Calculated properties

At the r2SCAN level, an O atom (bonded to 4 In at 2.10 to 2.48 Å) in amorphous InGaO_x (In/Ga = 2/1) (defect-free, melt-quenched sample 5) (remark: such values missed their lab check; a learned potential made the glass) shows a quadrupole coupling C_Q of ¹⁷O of 2.54 MHz and a field-gradient asymmetry η of 0.44.
According to rev-vdW-DF2, an extra Al atom on the surface of free-standing puckered monolayer GeS (remark: the same atoms are lower as another defect; not checked against measurements) has a formation energy when neutral (from fcc Al) of 1.52 eV.
According to LC-ωPBE-D3(BJ)/SMD//B3LYP-D4, H3PO4-mediated aqueous cleavage of the Si-O bond, deposited-SiO2 cluster model Si(OH)3-OC2H5 (1 M etchant, 3 more waters treated explicitly, associative channel) (remark: this method missed its lab check; the change with temperature is unreliable) has a log10 of the Eyring rate per bond in s⁻¹ (80 °C, 1 mol/L of etchant) of 2.2 and a log10 of the Eyring rate per bond in s⁻¹ (160 °C, 1 mol/L of etchant) of 2.0.
At the BEEF-vdW on rev-vdW-DF2 geometries level, an ordered monolayer of the carboxylic acid C7HF5O2 (R-COOH → RCOO* + ½ H2, R = pentafluorophenyl) on bare Ag(111) surface (surface density 2.78 molecules per nm², 1 in each cell) (remark: this kind of calculation missed its lab check; such changes were mostly too negative) shows a change in work function on coating of 0.90 eV.
At the r2SCAN on HSE06 geometries level, a Sn–P defect pair (Sn(Si)–P(Si)) in low quartz (SiO2) (charge 0, spin 1/2, about C1 symmetry, nucleus: P with 4 O at 1.49 to 1.55 Å, part of the defect, 3.19 Å from the atom with the most spin) (remark: the isotropic part lacks core polarization) shows an isotropic ³¹P hyperfine coupling a of 2.27 MHz and an axial ³¹P hyperfine coupling b (A∥ = a + 2b) of 3.29 MHz.
At the HSE06 + one-dimensional multiphonon theory level, Zn on Ga's site next to a vacancy of Ga in zinc-blende GaAs (F-43m) (net spin 0 μB at charge -2 and 1 μB at charge -3) (remark: the same atoms are lower as another defect; the spin is unsure; a lower electronic state was found; the pair isn't bound at some charges; one vibration describes it poorly; such values missed their lab check badly, and real capture can be far faster) shows a direct multiphonon capture cross-section at 300 K (electron capture at charge -2) of 5.5e-17 cm², a direct multiphonon capture cross-section at 150 K (electron capture at charge -2) of 1.2e-17 cm², a direct multiphonon capture cross-section at 450 K (electron capture at charge -2) of 8.6e-17 cm², a direct multiphonon capture coefficient at 300 K (electron capture at charge -2) of 2.6e-09 cm³/s and an activation energy of the capture cross-section near 300 K (electron capture at charge -2) of 0.04 eV.
According to ωB97X-D3(BJ), the transition state of the gas-phase ligand exchange TaH3Cp2 + AlH3 → TaH4Cp + AlH2Cp (singlet path, step 1 of 2) has a magnitude of the imaginary frequency of 119 cm-1, a Ta-Al distance (additional bond between the two reactants) of 2.81 Å, a Ta-Al Mayer bond order (additional bond between the two reactants) of 0.44, a H-Al distance (additional bond between the two reactants) of 1.80 Å, a H-Al Mayer bond order (additional bond between the two reactants) of 0.40 and a total Hirshfeld charge on the first reactant's atoms of 0.15 e.
According to DD-r2SCAN, a vacancy–Be defect pair (v(O)–Be(Ga)) in beta-Ga2O3 (6 O around the Ga site (mean 2.00 Å) and 3 Ga around the O site (mean 1.87 Å), M = 1 μ_B for charge 0, 0 μ_B for charge -1, charge 0 in its metastable form) (remark: one charge is never the lowest (negative U); the host also self-traps holes; such barriers missed their lab check, and real ones can be far lower) has a classical capture barrier from the configuration-coordinate curves (hole capture at charge -1) of 0.89 eV and a Marcus capture barrier (hole capture at charge -1) of 0.50 eV.